First-principles data

Compound & Space group & Method & Remark & Result \\
\hline
Cu₂OSe & No. 63 & r2SCAN meta-GGA & metallic, and in good metals electrons carry most of the heat & bulk over shear modulus 5.66; longitudinal sound speed 4.25 km/s; transverse sound speed 1.61 km/s; mean sound speed 1.82 km/s; Debye temperature 226 K; minimum lattice thermal conductivity 0.72 W/(m K) \\
Ac₃Cu₂RuO₉ & No. 12 & r2SCAN meta-GGA & - & formation energy -2.35 eV/atom \\
Rh₂Al₉ & No. 14 & r2SCAN meta-GGA & - & interband ε2 (3 eV) 23; interband ε2 (5 eV) 8.3 \\
C16H12N4O4Zn & C2/c & r2SCAN+rVV10 & - & energy above hull 222 meV/atom; cohesive energy 5.20 eV/atom; density 1.77 g/cm³ \\
V₄Mo₃Pt & No. 123 & r2SCAN meta-GGA & - & plasma frequency 3.49 eV; rms Fermi velocity 3.18 ×10⁵ m/s; resistivity times mean free path 14.0 ×10⁻¹⁶ Ω m²; lowest plasma frequency 3.41 eV; highest plasma frequency 3.65 eV; resistivity times mean free path along best axis 12.1 ×10⁻¹⁶ Ω m² \\
LaAgAu₄Ga₂ & No. 166 & r2SCAN meta-GGA & - & states at Fermi level with spin-orbit coupling 0.33 per eV per atom \\
CuAu-ordered GaAlAs2 & P-4m2 & r2SCAN meta-GGA & - & formation energy -0.54 eV/atom \\
NaPb2YBr8 & P2/m & HSE06 hybrid DFT & - & calculated least direct gap 4.04 eV; calculated band gap with spin-orbit coupling 3.32 eV; calculated least direct gap with spin-orbit coupling 3.32 eV \\
CrV₂O₆ & No. 7 & r2SCAN+U & - & magnetic moment 0.44 μB/atom \\
KIr₂As₂ & No. 139 & r2SCAN meta-GGA & - & volume 21.7 Å³/atom \\
Nd₂(C₂O₄)(HPO₃)₂·4H₂O & No. 2 & r2SCAN meta-GGA & - & bulk modulus 40 GPa \\
La₂Ni₄Sb₃As & No. 115 & r2SCAN meta-GGA & - & interband ε2 (0.5 eV) 63; interband ε2 (0.75 eV) 44; interband ε2 (1 eV) 26; interband ε2 (1.25 eV) 19; interband ε2 (1.5 eV) 16; interband ε2 (2 eV) 17 \\
Y₂Mg₂Pd₃ & No. 12 & r2SCAN meta-GGA & metallic, and in good metals electrons carry most of the heat & bulk over shear modulus 2.97; longitudinal sound speed 4.20 km/s; transverse sound speed 2.02 km/s; mean sound speed 2.27 km/s; Debye temperature 246 K; minimum lattice thermal conductivity 0.60 W/(m K) \\
CrPd₁₂Sn₃ & No. 123 & r2SCAN meta-GGA & - & states at the Fermi level 0.55 per eV per atom \\
Pd₁₂Pt₃In & No. 123 & r2SCAN meta-GGA & - & nearest neighbours (Pd–Pd) 2.76 Å; nearest neighbours (Pd–Pt) 2.76 Å; nearest neighbours (Pd–In) 2.78 Å \\
ScCoRuAl & F-43m & r2SCAN meta-GGA & - & electrons per atom (filled shells, Sc 3d) 1.9; band centre from the Fermi level (filled shells, Sc 3d) -2.15 eV; electrons per atom (filled shells, Co 3d) 7.9; band centre from the Fermi level (filled shells, Co 3d) -1.42 eV; electrons per atom (filled shells, Ru 4d) 7.6; band centre from the Fermi level (filled shells, Ru 4d) -1.90 eV \\
aluminium orthophosphate & No. 15 & r2SCAN meta-GGA & - & mean Bader charge (Al) 2.61 e; mean Bader charge (P) 3.95 e; mean Bader charge (O) -1.64 e \\
Ag₂SnSe₂S & No. 36 & r2SCAN+rVV10 & - & shear modulus 11.0 GPa; Young's modulus 30.8 GPa; Poisson ratio 0.39; density 5.58 g/cm³; hydrostatic bulk modulus 46.2 GPa; universal anisotropy index 0.47 \\
ScAlGe₂ & No. 123 & r2SCAN meta-GGA & - & width of hyperbolic range 0.00 eV; mean interband ε2 from 800 to 2500 nm 43 \\
RbBeInCl₄ & No. 11 & HSE06 hybrid DFT & - & calculated least direct gap 4.90 eV; calculated band gap with spin-orbit coupling 4.67 eV \\
Ni3Cu & Pmmm & r2SCAN meta-GGA & - & states at the Fermi level per eV per atom of its element (Ni 3d) 1.22; states at the Fermi level per eV per atom of its element (Cu 3d) 0.27 \\
CuInTiSe₂S & No. 63 & r2SCAN meta-GGA & - & elastic constant (C44) 18.2 GPa; elastic constant (C55) 31.2 GPa; elastic constant (C66) 25.2 GPa \\
K3B6O10Cl & R3m & r2SCAN shifted to the HSE06 gap & - & onset of direct absorption at 1 per μm 7.02 eV; calculated onset above band gap 0.09 eV; onset of direct absorption at 10 per μm 7.99 eV; direct absorption at 589 nm 0.00 per μm; efficiency of an ideal solar cell 0.5 μm thick by direct absorption 0.0 % \\
Zr₂CN & No. 123 & r2SCAN meta-GGA & - & elastic constant (C11) 485 GPa; elastic constant (C12) 144 GPa; elastic constant (C13) 112 GPa; elastic constant (C33) 529 GPa; elastic constant (C44) 173 GPa; elastic constant (C66) 202 GPa \\
AgRhTe4 & P2/m & r2SCAN+rVV10 & - & formation energy -0.24 eV/atom \\
Na₄IrO₄ & No. 87 & r2SCAN meta-GGA & - & electron mass (in the ab plane) 15 m_e; electron mass (along c) 12 m_e \\
SrCuCrSe₃ & No. 11 & r2SCAN meta-GGA & - & bulk over shear modulus 1.80; longitudinal sound speed 4.17 km/s; transverse sound speed 2.36 km/s; mean sound speed 2.62 km/s; Debye temperature 279 K; minimum lattice thermal conductivity 0.63 W/(m K) \\
C₄H₃₂Ca₃O₂₆P₂ & No. 2 & r2SCAN+rVV10 & - & electron mass (at 15° from [11−1]) 3.1 m_e; electron mass (at 19° from c) 4.0 m_e; electron mass (at 20° from [1−10]) 21 m_e \\
La₂Zn₃Al₅ & No. 115 & r2SCAN meta-GGA & - & mean Bader basin volume (La) 23.4 Å³; mean Bader basin volume (Zn) 21.1 Å³; mean Bader basin volume (Al) 18.3 Å³ \\
Ca2Pt7GaSi3 & I-4m2 & r2SCAN meta-GGA & - & nearest neighbours (Pt–Si) 2.35 Å; nearest neighbours (Pt–Ga) 2.83 Å; nearest neighbours (Pt–Pt) 2.83 Å; nearest neighbours (Ca–Pt) 3.08 Å \\
Ni₂Fe₃Cr(PO₄)₆ & No. 146 & r2SCAN+U & - & electrons per atom (filled shells, P 3p) 1.0; band centre from the valence band top (filled shells, P 3p) -5.22 eV; electrons per atom (filled shells, O 2p) 5.1; band centre from the valence band top (filled shells, O 2p) -3.06 eV \\
Y₈C₃OSe₄ & No. 166 & r2SCAN meta-GGA & - & unscreened plasma energy of free electrons 3.40 eV; least unscreened plasma energy over polarisations 2.94 eV; lowest plasmon 1.25 eV; width of clear window above plasmon 0.28 eV; sunlight absorbed by an opaque piece 66 %; daylight through a 10 nm film 51 % \\